DFT results

DFT-HSE06 predicts that Al on Zr's site next to F on O's site in monoclinic ZrO2 (space group P21/c) (charge +1, spin 1/2, on the O site with 3 Zr at a mean 2.09 Å, about C1 symmetry, nucleus: O with 3 Zr at 2.05 to 2.17 Å, 2.74 Å from the atom with the most spin) (remark: a lower, rearranged state exists) has a ¹⁷O A-tensor eigenvalue of smallest magnitude of 1.03 MHz, a principal component of A(¹⁷O) with the second-largest magnitude of 1.24 MHz, a largest-magnitude principal value of the ¹⁷O hyperfine tensor of -23.0 MHz and a core spin-polarisation contribution to A_iso(¹⁷O) of 6.71 MHz. DFT-HSE06 predicts that a nearest-neighbor Mg(Al)–Ca(Al) pair in α-Al2O3 (space group R-3c) (charge -1, spin 1/2, about C1 symmetry, nucleus: O with 3 Al at 1.85 to 1.97 Å and 1 Mg at 2.21 Å, 2.16 Å from the atom with the most spin) has a ¹⁷O A-tensor eigenvalue of smallest magnitude of 6.98 MHz, a principal component of A(¹⁷O) with the second-largest magnitude of 7.42 MHz, a largest-magnitude principal value of the ¹⁷O hyperfine tensor of -208 MHz and a core spin-polarisation contribution to A_iso(¹⁷O) of 60.0 MHz.